{"compound": "Si4C3Ge", "space_group": "Pm", "system": "boron on the carbon site (site 3 of 3), with 16.7% boron", "method": "LDA", "density of states within about 0.4 eV of the Fermi level [states/eV per atom]": 0.077}
{"compound": "(100)-oriented PtBi2 surface", "space_group": "I4/mmm", "system": "film thickness 6.8 Å", "method": "PBE", "work function [eV]": 4.26}
{"compound": "InGaAsSb", "space_group": "R3m", "system": "neutral Sb vacancy, 28-atom cell, from the pure elements", "method": "revPBE", "remark": "doubtful: it includes the strain energy of another functional's geometry", "defect formation energy [eV]": 2.68}
{"compound": "CaAl2Si2-type BaCd2As2", "system": "aluminum on the cadmium site, with 25% aluminum", "method": "PBE+D3", "computed gap between filled and empty levels [eV]": 0.000}
{"compound": "2H-MoSSe", "space_group": "P63mc", "system": "Bi substituting for Mo, 1 in 8", "method": "r2SCAN+D3(BJ)", "lattice constant a [Å]": 3.341, "lattice constant c [Å]": 12.48, "mean distance from the doped site to its 6 nearest neighbours [Å]": 2.678, "change in volume per atom [%]": 5.271}
{"compound": "SnSiGe2", "space_group": "P3m1", "method": "LDA", "density of states within about 0.4 eV of the Fermi level [states/eV per atom]": 0.092, "energy of mixing from SnSi3 and SnGe3 in the P3m1 structure [meV/atom]": 5.807}
{"compound": "(010)-oriented SnS surface", "space_group": "Pnma", "system": "film thickness 6.0 Å", "method": "PBE", "remark": "doubtful: it includes the strain energy of another functional's geometry", "surface energy [J/m2]": 0.43}
{"compound": "(110)-oriented B2 PdCu surface", "space_group": "Pm-3m", "system": "film thickness 8.5 Å", "method": "r2SCAN", "work function [eV]": 5.07}
{"compound": "(11-20)-oriented VTiCN surface", "space_group": "R3m", "system": "film thickness 8.8 Å", "method": "PBEsol", "work function [eV]": 3.84}
{"compound": "CoSbO4", "space_group": "Imma", "system": "(110) surface, 6.3 Å film", "method": "PBEsol", "mean distance to the nearest neighbour [Å]": 1.885, "distance between the film's outermost nuclei [Å]": 4.552, "shortest distance between two atoms [Å]": 1.815}
{"compound": "PdAs2", "space_group": "C2/c", "system": "platinum on the palladium site, 1 out of 18", "method": "LDA", "lattice constant a [Å]": 6.922, "lattice constant b [Å]": 6.160, "lattice constant c [Å]": 6.147, "mean distance from the doped site to its 4 nearest neighbours [Å]": 2.409, "change in volume per atom [%]": 0.093}
{"compound": "Ga3Al3N5P", "space_group": "P3m1", "system": "sulfur on the nitrogen site (site 3 of 5), 1 out of 15", "method": "r2SCAN", "density of states within about 0.4 eV of the Fermi level [states/eV per atom]": 0.118}
{"compound": "ordered FeSe0.5Te0.5", "space_group": "P4mm", "system": "sheet, 2 monolayers", "method": "rev-vdW-DF2", "remark": "doubtful", "work function [eV]": 4.41}
{"compound": "(100)-oriented Ag2Tl2AsCl surface", "space_group": "Pmn2_1", "system": "film thickness 4.6 Å", "method": "PBE", "electron affinity [eV]": 3.33}
{"compound": "WHfSTe3", "space_group": "P3m1", "system": "In substituting for Hf, 1 in 4", "method": "optB88-vdW", "substitution energy [eV]": 3.02}
{"compound": "CaCdZn2Br8", "space_group": "P-1", "method": "PBE+D3(BJ)", "mean electron mass [m_e]": 0.30}
{"compound": "4H-GaSe", "system": "sheet, 1 ML", "method": "LDA", "hole mass (harmonic mean over directions) [m_e]": 3.144}
{"compound": "La2ScAlO6", "space_group": "R-3", "method": "optB88-vdW", "hole mass (harmonic mean over directions) [m_e]": 1.032}
{"compound": "zincblende BP", "space_group": "F-43m", "system": "germanium on the phosphorus site, 1 out of 27", "method": "PBE", "remark": "doubtful: the moment doesn't fit the electron count, so bands are partly filled on this k-mesh", "net spin moment of the cell [μB]": 0.608, "largest spin moment on one atom [μB]": 0.025}
{"compound": "NbSnSe4", "space_group": "P2/m", "method": "PBE+D3(BJ)", "density [g/cm³]": 6.129, "mean distance to the nearest neighbour [Å]": 2.624, "lattice constant a [Å]": 5.835, "lattice constant b [Å]": 3.619, "lattice constant c [Å]": 6.770, "β of the conventional cell [°]": 91.15}
{"compound": "ordered Mg0.5Zn0.5S", "space_group": "P-4m2", "method": "PBE", "mean electronic relative permittivity": 4.893, "long-wavelength refractive index (mean over directions)": 2.212, "birefringence (extraordinary less ordinary index)": -0.034}
{"compound": "Mg2ZnO3", "system": "(10-10) film, ~10 Å thick ({211} of the parent cubic lattice), outermost Mg replaced by Ca", "method": "PBE+D3", "ionization energy [eV]": 2.89}
{"compound": "CaF2-type PtGa2", "system": "cobalt on the platinum site, 1 out of 8", "method": "r2SCAN", "remark": "doubtful", "substitution energy [eV]": 1.55}
{"compound": "LiCa3MgB3N6", "space_group": "R-3m", "system": "oxygen on the nitrogen site, 1 out of 12", "method": "PBEsol", "substitution energy [eV]": -1.52}
{"compound": "TaMoS4", "space_group": "P-6m2", "system": "Nb substituting for Mo, under -1.2% of biaxial strain in the (0001) plane, 1 in 4", "method": "PBE", "remark": "doubtful: it includes the strain energy of another functional's geometry", "substitution energy [eV]": -0.38}
{"compound": "(100)-oriented Sc2S2Se surface", "space_group": "I-4m2", "system": "film thickness 5.7 Å", "method": "HSE06+D3(BJ)", "remark": "doubtful: the run may have ended in a false, metastable or unconverged electronic or spin state", "ionization energy [eV]": 5.39}
{"compound": "(11-20)-oriented ordered CdS0.5Se0.5 surface", "space_group": "P3m1", "system": "film thickness 4.2 Å", "method": "AM05", "ionization energy [eV]": 6.05}
{"compound": "LuLaTe6", "space_group": "Amm2", "system": "sheet, 2 monolayers", "method": "PBE+D3(BJ)", "remark": "doubtful", "work function [eV]": 4.88}
{"compound": "(110)-oriented SiO2 surface", "space_group": "I-4", "system": "film thickness 6.3 Å", "lab value": "SiO2 (amorphous): mean surface energy = 0.26 J/m² (siloxane (Si-O-Si) surface)", "method": "BKS (force field)", "remark": "doubtful", "surface energy [J/m2]": 2.48}
{"compound": "geversite (PtSb2)", "system": "(001)-oriented surface, film thickness 12.9 Å", "method": "r2SCAN", "electron affinity [eV]": 4.57}
{"compound": "MoReS4", "space_group": "Cm", "system": "sheet, 3 layers", "method": "PW91", "computed band gap [eV]": 0.00}
{"compound": "AlN", "system": "sheet", "method": "r2SCAN", "electron affinity [eV]": 2.09}